DFT results

When WNbSiC3 [P3m1] (+0.8% biaxial strain in the (10-10) plane) is calculated with r²SCAN (remark: without LO-TO splitting), the ω_max(Γ) is 734 cm-1.
We ran LDA on SiGe2S6 [Fdd2] (remark: doubtful: it includes the strain energy of another functional's geometry) and found that its formation energy from the elements is -0.5 eV atom⁻¹.
We ran r2SCAN+D3(BJ)+SOC on Zr3MgN4 [I4/mmm] and found that its density of states N(E) averaged over approximately EF ± 0.2 eV is 0.212 states/eV per atom.
We ran HISS on AgHg2AlO4 [I-42m] and found that its cell volume per atom is 15 A^3/atom.
We ran HSE on TaMgN2 [P4/mmm] and found that its density of states N(E) averaged over approximately EF ± 0.2 eV is 0.147 states/eV per atom.
We ran r²SCAN on PtZnSrO4 [P2/m] and found that its CBM effective mass is 1.23 m_0.
We ran LDA on Rb3TeO3F3 [R3] (remark: doubtful: it includes the strain energy of another functional's geometry) and found that its formation energy from the elements is -2.2 eV atom⁻¹.
When CaPbC4N4S4 [C2] is calculated with LDA (remark: doubtful: it includes the strain energy of another functional's geometry), the formation energy from the elements is -0.2 eV atom⁻¹.
When AgNb2 [I4/mcm] (on the lattice of Nb2Pd) is calculated with r²SCAN (remark: doubtful: the average over energy may be far from the value at the Fermi level itself, and can even change the other way), the density of states N(E) averaged over approximately EF ± 0.2 eV is 1.040 states/eV per atom.
We ran rSCAN on chalcopyrite SnCdAs2 and found that its cell volume per atom is 28 A^3/atom.
When TiSiC2 [Pmn21] is calculated with r²SCAN, the CBM effective mass is 0.56 m_0.
We ran MACE-MPA-0 (machine-learned potential) on BiCu2LaO2Se2 [P4mm] and found that its cell volume per atom is 18 A^3/atom.